Calculated properties

## AlN in the NaCl (B1) structure containing 16.7% zinc and 16.7% zirconium on the metal sites, fully relaxed Al₃₂Zn₈Zr₈N₄₈ supercell, one special quasi-random structure
DFT-r2SCAN results
remark: not checked against measurements
a: 4.217 Å

## Mg-doped monoclinic Hf₀.₅Zr₀.₅O₂ (P21/c) with Mg on 3.12% of cation sites and charge-compensating vacancies on 1.56% of O sites, Zr₁₆Hf₁₅MgO₆₃ SQS supercell, one configuration, matched to the polar phase's (111) plane at -2% biaxial strain, own lowest-energy orientation
HSE06 on r2SCAN+rVV10 geometries results
remark: not checked against measurements; the monoclinic phase is strongly distorted
ΔE vs. polar Pca21 film: -15.9 meV per formula unit

## 3C-SiC, Si-site Pd
DFT-r2SCAN results
remark: the spin is unsure
local magnetic moment on the Pd atom in charge state -1, within its PAW sphere: 0.92 Bohr magnetons

## InGaZnO₄ in a low-density amorphous state at 4.75 g/cm³, In atom (bonded to 5 O; 3.61 Å from the defect) at an O vacancy (charge 0; the missing O was bonded to 2 Ga and 1 Zn; nearest metals Ga at 2.1 Å, Ga at 2.4 Å, Zn at 2.6 Å, In at 3.6 Å and In at 3.6 Å)
DFT-r2SCAN results
remark: not checked against measurements; a learned potential made the glass; with the core hole its sign may differ
initial-state In 1s binding energy relative to the average for indium in the defect-free film: 0.68 eV
defect-induced initial-state shift in the In 1s binding energy of the same atom: 0.16 eV